First-principles data

When a neutral vacancy on the S sublattice (V_S) (next to 1 Nb and 2 W) in NbW₃S₆Se₂ (Imm2) (supercell of 24 atoms) is calculated with HSE06+D3(BJ), the density of states within about 0.4 eV of the Fermi level is 0.188 states/eV per atom.

We ran HISS+SOC on a free-standing 2D crystal of β-arsenic telluride (R3̄m) (3 ML) and found that its ionization energy is 4.9 eV.

We ran optB88-vdW on P substituting for S (site 3 of 3) in MgLa3AlS7 (P63) (1 in 14) and found that its net spin moment of the cell is 1 μB and its largest spin moment on one atom is 0.550 μB.

When a (1 0 1) slab of intermetallic Y₃Ag₂In (P4/mmm) (film 13.7 angstroms in thickness) is calculated with DFT (LDA), the work function is 3.7 eV.

We ran DFT (r2SCAN) on the (100) surface of In3B2PAs4 (Imm2) (7.6 Å film) and found that its work function is 4.5 eV.

When intermetallic BaPdIn (P6̄2m) is calculated with r²SCAN+D3(BJ) (remark: doubtful: it includes the strain energy of another functional's geometry), the energy of formation is -0.6 eV/atom.

When a (0 0 1) slab of intermetallic Ag₂Zn₈Ga (C2/m) (film 19.0 angstroms in thickness) is calculated with hybrid DFT (HSE06), the density of states within about 0.2 eV of the Fermi level is 0.232 states/eV per atom.

When a (1 0 0) slab of intermetallic BaAu₂InBi (I4̄m2) (film 4.7 angstroms in thickness) is calculated with HISS+SOC (remark: doubtful: it includes the strain energy of another functional's geometry), the surface energy is 0.6 J/m2.

When CeSi2 (I41/amd) is calculated with r²SCAN+SOC, the density of states within about 0.4 eV of the Fermi level is 1.883 states/eV per atom.

When RuPd₃SiGe₃ (Pm) is calculated with DFT (LDA), the density of states within about 0.4 eV of the Fermi level is 0.327 states/eV per atom.

When a (0 0 1) slab of intermetallic Pd₅Ni₄ (Immm) (film 10.8 angstroms in thickness) is calculated with DFT (PBEsol), the net moment is 0.5 μB/atom.

We ran DFT (PBEsol) on WSiO4 (I-4m2) (remark: doubtful: the cell and its end members may not have kept one structure) and found that its energy of mixing from WO2 and SiO2 in the I41/amd structure is 258.6 meV/atom.